First-principles data

Within DFT (PBEsol), GaHRbSb(11-20) in No. 156 (film thickness 4.4 Å) is found to have a surface formation energy of 0.38 J m-2.
A neutral Mn antisite on the Pd site (site 1 of 5) in MnPd14W in No. 123 (32-atom simulation cell) was studied in r2SCAN meta-GGA, where its density of states within about 0.4 eV of the Fermi energy equals 0.895 states/eV per atom, its DOS spin polarization near EF equals -2.66 %, its total magnetic moment per cell equals 13.78 μ_B and its largest atomic spin magnetic moment equals 4.334 μ_B.
Hg substituting for Ga (site 1 of 3) in InGa3Te3Se in P3m1 (1 in 12) was studied in rev-vdW-DF2 (remark: doubtful), where its ΔE_sub equals 0.99 eV.
A La atom occupying a Ba lattice site in BBaSe4Y in No. 11 (1-in-8 replacement) was studied in r2SCAN+D3(BJ)-ATM+SOC (remark: doubtful: it includes the strain energy of another functional's geometry), where its ΔE_sub equals 1.33 eV.
The (100) surface of GaAlN2 in Pca21 (5.4 Å film) was studied in HSE06@PBE, where its calculated direct band gap equals 3.604 eV.
Within r2SCAN+D3(BJ)-ATM, the (101) surface of Sc2HfIn3 in P4/mmm (6.1 Å film) is found to have a surface formation energy of 1.56 J m-2.
Within PET-MAD-S 1.6 (machine-learned potential), Al4Cu2Ti3 in No. 12 is found to have a mean atomic volume of 14.9 Å3/atom.
Within HSE06 hybrid DFT, N3Y4(1 0 0) in No. 139 (film thickness 4.9 Å) is found to have a calculated VBM–CBM gap of 0.00 eV.
A neutral vacant Pd site (site 4 of 5) in InMgPd14 in No. 123 (32-atom simulation cell) was studied in r2SCAN meta-GGA, where its average outward displacement of the defect's nearest neighbors equals -0.045 angstrom and its maximum atomic displacement in the host lattice equals 0.100 angstrom.
Within r2SCAN meta-GGA, Bi2GeRh3(1 0 0) in No. 36 (film thickness 5.8 Å) is found to have a density of states within about 0.2 eV of the Fermi energy of 0.644 states/eV per atom.
N6Zn in No. 5 was studied in PET-OMAD-S (machine-learned potential), where its ΔHf equals 0.27 eV/atom. In the lab, N6Zn (phase not stated) shows a formation enthalpy of 52 kcal/mol (298.15 K).
trirutile O6Ta2V(1 0 0) (film thickness 7.1 Å) was studied in r2SCAN+rVV10 (remark: not the ground state), where its E_vac − E_VBM equals 4.68 eV.
Within r2SCAN meta-GGA, Ba3OS4Si in No. 160 (remark: doubtful) is found to have a directional harmonic mean hole mass ⟨1/mh*⟩⁻¹ of 2.452 m₀.
Within HSE06 hybrid DFT, In substituting for Pd (site 4 of 4) in Pd9CuBi2 in P4/mmm (1 in 18) is found to have a density of states within about 0.4 eV of the Fermi energy of 0.247 states/eV per atom.
Sb substituting for Sn in Pb3SnS4 in Pm (1 in 4) was studied in rVV10, where its unit cell dimension a equals 6.019 angstrom, its b-axis lattice constant equals 4.230 angstrom, its unit-cell edge length c equals 8.515 angstrom, its average nearest-neighbor distance at the 6-coordinate dopant site equals 2.928 angstrom and its ΔV/V (per-atom volumes) equals 0.055 %.
Within r2SCAN+D4, a C atom occupying a N lattice site (site 2 of 5) in Al5GaN5P in No. 8 (1-in-15 replacement) is found to have a calculated energy gap between occupied and unoccupied states of 0.000 eV.
Ir substituting for Rh in LiRhF6 in R-3 (1 in 4) was studied in DFT (PBEsol) (remark: doubtful: two programs disagree under PBEsol), where its ΔE_sub equals 0.03 eV.
orthorhombic NiO3Y(1 0 0) (film thickness 5.5 Å) was studied in HSE06 hybrid DFT, where its E_vac − E_VBM equals 6.90 eV.
Within DFT (PBEsol), BaOSZn(1 1 0) in No. 29 (film thickness 10.2 Å) is found to have a surface formation energy of 0.48 J m-2.
Within r2SCAN meta-GGA, FeNiPdPt(1 0 0) in No. 119 (film thickness 5.7 Å) is found to have a magnetization M of 1.26 μB per atom.
A Sr atom occupying a K lattice site in CuF6K2Ni in No. 139 (1-in-6 replacement) was studied in DFT (PBEsol), where its total magnetic moment per cell equals 4 μ_B and its largest atomic spin magnetic moment equals 1.459 μ_B.
An O atom occupying a N lattice site in ordered Hf0.5Ti1.5CN in No. 166 (1-in-8 replacement) was studied in r2SCAN meta-GGA, where its density of states within about 0.4 eV of the Fermi energy equals 0.332 states/eV per atom.
Within DD-PBE0, a neutral vacant N site in Ge2N4Sn in No. 122 (28-atom simulation cell) is found to have a calculated maximum bandgap in the neighbourhood of the Fermi energy of 0.849 eV, a calculated energy gap between occupied and unoccupied states of 0.829 eV, a total magnetic moment per cell of 1 μ_B and a largest atomic spin magnetic moment of 0.093 μ_B.
L21 CuNi2Sb(1 1 0) (film thickness 4.2 Å) was studied in BLYP, where its calculated VBM–CBM gap equals 0.00 eV.